DFT results

With HSE06 with spin–orbit coupling, we obtain for electrons as charge carriers in ZrTi2Ni4Sb4 (space group #121) a Seebeck coefficient at 300 K (doping 1e+18 per cm³) of -551 μV/K, a Seebeck coefficient at 300 K (doping 1e+19 per cm³) of -355 μV/K, a Seebeck coefficient at 300 K (doping 1e+20 per cm³) of -177 μV/K and a Seebeck coefficient at 300 K (doping 1e+21 per cm³) of -52 μV/K.
With HSE06 with spin–orbit coupling, we obtain for electrons as charge carriers in La2CuSbS5 (space group #46) a Seebeck coefficient at 300 K (doping 1e+18 per cm³) of -573 μV/K, a Seebeck coefficient at 300 K (doping 1e+19 per cm³) of -377 μV/K, a Seebeck coefficient at 300 K (doping 1e+20 per cm³) of -196 μV/K and a Seebeck coefficient at 300 K (doping 1e+21 per cm³) of -46 μV/K.
Calculations on p-type transport in lithium magnesium nitride (space group #62) with HSE06 with spin–orbit coupling yield a Seebeck coefficient at 300 K (doping 1e+18 per cm³) of 665 μV/K, a Seebeck coefficient at 300 K (doping 1e+19 per cm³) of 469 μV/K, a Seebeck coefficient at 300 K (doping 1e+20 per cm³) of 283 μV/K and a Seebeck coefficient at 300 K (doping 1e+21 per cm³) of 137 μV/K.
With HSE06 with spin–orbit coupling, we obtain for electrons in LiPF6 (space group R-3) a Seebeck coefficient at 300 K (doping 1e+18 per cm³) of -456 μV/K, a Seebeck coefficient at 300 K (doping 1e+19 per cm³) of -262 μV/K, a Seebeck coefficient at 300 K (doping 1e+20 per cm³) of -97 μV/K and a Seebeck coefficient at 300 K (doping 1e+21 per cm³) of -23 μV/K.
Calculations on p-type transport in Ca2NI (space group #194) with r2SCAN with spin–orbit coupling yield a Seebeck coefficient at 300 K (doping 1e+18 per cm³) of 470 μV/K, a Seebeck coefficient at 300 K (doping 1e+19 per cm³) of 281 μV/K, a Seebeck coefficient at 300 K (doping 1e+20 per cm³) of 147 μV/K and a Seebeck coefficient at 300 K (doping 1e+21 per cm³) of 99 μV/K.
Calculations on electrons as charge carriers in K2Mg(NH2)4 (space group #14) with HSE06 with spin–orbit coupling yield a Seebeck coefficient at 300 K (doping 1e+18 per cm³) of -395 μV/K, a Seebeck coefficient at 300 K (doping 1e+19 per cm³) of -205 μV/K and a Seebeck coefficient at 300 K (doping 1e+20 per cm³) of -66 μV/K.
With r2SCAN with spin–orbit coupling, we obtain for electrons as charge carriers in ordered In0.5Al0.5BO3 (space group #148) a Seebeck coefficient at 300 K (doping 1e+18 per cm³) of -436 μV/K, a Seebeck coefficient at 300 K (doping 1e+19 per cm³) of -243 μV/K, a Seebeck coefficient at 300 K (doping 1e+20 per cm³) of -86 μV/K and a Seebeck coefficient at 300 K (doping 1e+21 per cm³) of -21 μV/K.
Calculations on electrons as charge carriers in HfCuGe (space group #139) with r2SCAN with spin–orbit coupling (remark: The undoped crystal's own electrons and holes change the coefficient by 10 μV/K or more up to 10²¹ per cm³ at 300 K, up to 10²¹ at 600 K and up to 10²¹ at 900 K, and the second set's often at heavier doping and lower temperature too. Those values, of which some even have their sign reversed, hang on the overlap, and on giving electrons and holes the same relaxation time. HSE06 gives these bands no gap) yield a Seebeck coefficient at 300 K (doping 1e+18 per cm³) of 0 μV/K, a Seebeck coefficient at 300 K (doping 1e+19 per cm³) of 0 μV/K, a Seebeck coefficient at 300 K (doping 1e+20 per cm³) of 0 μV/K and a Seebeck coefficient at 300 K (doping 1e+21 per cm³) of 0 μV/K.